According to DD-PBE0 on HSE06 geometries, the complex formed by Ta on the Hf site and Al on the Hf site in ferroelectric orthorhombic HfO2 (charge -1, spin 1/2, about C1 symmetry, nucleus: Hf with 7 O at 2.03 to 2.29 Å, 3.46 Å from the atom with the most spin) (remark: the electron may be partly the host's own) has a net spin on the atom (in its Voronoi cell) of 0.003 electrons.
According to harmonic transition-state theory on optB88-vdW//rev-vdW-DF2, the reaction N2O* → N2* + O* on Mo(110) precovered with 10.7 CO per nm² (1.12 nm² cell) (remark: the same calculation in rev-vdW-DF2 missed its lab check on clean surfaces' barriers; the layer rearranges into a higher form than its reference, and a lower one may exist) has a log10 of the backward rate constant in s⁻¹ (300 °C, per site at unit coverages) of -10.1.
According to r²SCAN on r²SCAN+rVV10 geometries, a surface O atom (bonded to H and Si, and to Ga of the adsorbate; donating an H bond to O; 0.3 Å below the adsorbate-free surface's top heavy atom) beside intact adsorbed GaMe2Cl on α-cristobalite SiO2(101) with 4.9 Q³ silanols/nm² (adsorbate coverage of 0.61 per nm²) has a Bader charge of O (ground state) of -1.49 e and a Bader charge of O (with the core hole, counting its charge) of -0.91 e.
At the optB86b-vdW level, a bilayer of HfSSe (Se-Hf-S from the bottom) on HfSSe (S-Hf-Se from the bottom) in AbC CbA stacking (sites lettered from the bottom, anions in capitals) (remark: not checked against measurements; sensitive to the choice of valence shells) shows an energy relative to AbC AcB stacking of 68.86 meV per unit cell and an interlayer spacing between the facing atomic planes of 3.648 Å.
At the HSE06 hybrid DFT level, the complex formed by Zn on the Al site and Hf on the Al site in corundum (Al2O3) (charge +1, spin 1/2, about C1 symmetry, nucleus: Hf with 6 O at 1.99 to 2.09 Å, part of the defect, 3.98 Å from the atom with the most spin) (remark: HSE06, which gave the structure, may spread the hole too far; the isotropic part lacks core polarization) shows a principal ¹⁷⁷Hf hyperfine value (smallest in size) of -3.41 MHz, a principal ¹⁷⁷Hf hyperfine value (middle in size) of -3.69 MHz and a principal ¹⁷⁷Hf hyperfine value (largest in size) of -3.87 MHz.
At the DD-r²SCAN level, the complex formed by the H interstitial and O on the N site in β-Si3N4 (N site with 3 Si ligands, mean bond length 1.73 Å, net spin moment 1 μB when the charge is -1 and 0 μB when it is -2, metastable geometry at charge -2) (remark: one charge is never the lowest (negative U); a lower electronic state was found; the pair isn't bound at some charges; such values missed their lab check) shows a vertical photoionization energy (electron release from charge -2) of 3.03 eV and a vertical emission energy if radiative (hole capture at charge -2) of 3.92 eV.
At the r²SCAN on r²SCAN+rVV10 geometries level, N in place of O at the 180° domain wall on (010) in polar orthorhombic (Pca21) Hf0.5Zr0.5O2 (with the tetragonal pattern kept and the polar layers in register, cations ordered in planes that alternate along c, at -1% biaxial strain across the polar axis, charge -1, defect at (0.25, 0.75, 0.25) of the non-polar parent's cell, 3-fold O site, one defect per 53 Å² of wall) (remark: not checked against measurements; uncorrected for its images' field, which can attract the wall) shows a size of its energy difference between the two domains of 0.034 eV.
At the PBEsol on HSE06 geometries level, the complex formed by Sc on the Zr site and N on the O site in m-ZrO2 (charge -1, spin 1/2, on the O site with 4 Zr at a mean 2.21 Å, about C1 symmetry, nucleus: O with 3 Zr at 2.05 to 2.18 Å, 2.83 Å from the atom with the most spin) (remark: this charge is never the stable one) shows an isotropic ¹⁷O hyperfine coupling a of -5.34 MHz, an axial ¹⁷O hyperfine coupling b (A∥ = a + 2b) of -5.88 MHz, a quadrupole coupling eQVzz/h of ¹⁷O of -0.54 MHz and a net spin on the atom (in its Voronoi cell) of 0.038 electrons.
According to DFT (PBEsol), diffusion of the interstitial H along the coincidence interface of C54 TiSi2(001) with bcc Ta(110) (matched at 6:15 surface cells, rotated by 10.7°, Ta strained by 1.6% and 0.2%, with a the shortest axis and c the longest) (remark: the same calculation in r2SCAN missed its lab check; an idealized interface) has a segregation energy from the same defect in bulk TiSi2 (negative if bound) of -0.89 eV.
According to DFT-LDA, anatase-phase TiO2 with 1 Ti replaced by Gd and 1 O replaced by F in a cell of 16 formula units (most favorable arrangement found, P1 symmetry, no external stress, a ≤ b in the ideal anatase frame) (remark: not checked against measurements; functionals give different space groups; includes local shifts around the defects) has a mean polar displacement of Ti along a of 0.006 Å, a mean polar displacement of Ti along b of 0.003 Å and a mean polar displacement of Ti along c of 0.025 Å.
According to RPBE, diffusion of the pair of substitutional Zr and a vacancy on Al sites along the Σ3 (112)[1-10] symmetric tilt grain boundary in CsCl-type IrAl (remark: not checked against measurements) has a segregation energy from the same defect in bulk IrAl (negative if bound) of -0.67 eV.
At the r²SCAN+rVV10 level, the reaction Si2H5* + H* → SiH2* + SiH4(g) (elimination from an adsorbed fragment; the group's SiH3 leaves with the other site's H, and its Si atom bonds to that site) at the two atoms of one dimer (Ge-Si2H5 and Ge-H) on otherwise H-passivated Ge(001)-2×1 surface (lateral cell area of 2.56 nm²) (remark: not checked against measurements; a lower path may exist; a spin crossing wasn't calculated) shows an activation barrier of 2.25 eV and a reverse barrier (from the adsorbed products) of 1.30 eV.
At the r²SCAN molecular dynamics level, one impact of a neutral 50 eV Ar atom on clean Ru(0001) surface (normal incidence, aimed 0.1 Å from the topmost Ru atom, impact parameters 0.10 Å to top-layer Ru and 1.48 Å to Ru lying 2.0 Å below the top, slab temperature 0 K, at maximum force on the projectile) (remark: one trajectory, not a mean) shows a force on the projectile of 142.1 eV/Å, a distance from the projectile to the nearest Ru atom of 1.31 Å, a depth of the projectile (below the host's highest atom, negative above it) of -1.22 Å and a kinetic energy of the projectile of 5.56 eV.
According to transition-state theory on r²SCAN+rVV10, the reaction Si2H6(g) → Si2H5* + H* (dissociative adsorption; Si2H5 goes to the Ge atom and H to the B atom) at the two atoms of one dimer (bare Ge and bare B) on clean Ge(001)-(2×1) (lateral cell area of 2.56 nm²) (remark: this method missed its lab check on barriers; a barrierless path may exist; one fragment hasn't reached its own site) has a log10 of the rate of crossing the barrier in s⁻¹ (from the gas at 1 Torr, per free site, 300 °C) of 4.4, a log10 of the rate of crossing the barrier in s⁻¹ (from the gas at 1 Torr, per free site, 400 °C) of 4.0, a log10 of the rate of crossing the barrier in s⁻¹ (from the gas at 1 Torr, per free site, 500 °C) of 3.8, a log10 of the rate constant of crossing the barrier in s⁻¹ (from the adsorbed state, 300 °C) of 10.9, a log10 of the rate constant of crossing the barrier in s⁻¹ (from the adsorbed state, 400 °C) of 11.2 and a log10 of the rate constant of crossing the barrier in s⁻¹ (from the adsorbed state, 500 °C) of 11.4.
According to HSE06 hybrid DFT, N on C's site next to O on C's site in 4H-SiC (P63mc) (on the hexagonal site of C and the quasi-cubic site of C, net spin 0 μB at charge +1 and 1 μB at charge 0, in a metastable form at charge +1) (remark: one charge is never the lowest (negative U); such energies were too low in their lab check) has a vertical photoionization energy (electron release from charge 0) of 1.21 eV and a vertical emission energy if radiative (hole capture at charge 0) of 1.93 eV.
At the DD-r²SCAN level, Sb on Si's site in Si2N2O (Cmc21) (net spin 0 μB at charge -1 and 1 μB at charge -2) (remark: one charge is never the lowest (negative U); the same atoms are lower as another defect; such values missed their lab check) shows a relaxation energy (charge -1, from the geometry of charge -2) of 1.82 eV, a Huang Rhys factor (charge -1, from the geometry of charge -2) of 58, an effective phonon energy (charge -1, along the -1/-2 configuration coordinate) of 28 meV, a relaxation energy (charge -2, from the geometry of charge -1) of 1.57 eV, a Huang Rhys factor (charge -2, from the geometry of charge -1) of 36 and an effective phonon energy (charge -2, along the -1/-2 configuration coordinate) of 39 meV.